First-principles data

We ran LAK on r2SCAN geometries on an O atom (bonded to 1 In, 1 Ga and 2 Zn; 2.64 Å from the defect) at an O vacancy holding two H (charge 0; as two H on metals; the missing O was bonded to 1 Ga and 3 Zn; nearest metals Zn at 1.7 Å, Zn at 1.9 Å, Zn at 2.5 Å, Ga at 3.1 Å and In at 3.4 Å) in non-crystalline InGaZnO$_{4}$ (remark: such values missed their lab check; a learned potential made the glass; the sign means little, as η is near 1) and found that its quadrupole coupling C_Q of ¹⁷O is -1.84 MHz.